{"compound": "CdZrO3 ilmenite", "system": "R-3, stress-free", "method": "r2SCAN+rVV10", "remark": "not checked against measurements; the ilmenite-type cell's phonons weren't tested", "average Cd–ligand bond length [Å]": 2.312, "Cd effective coordination number": 5.7, "average Zr–ligand bond length [Å]": 2.099, "Zr effective coordination number": 5.8}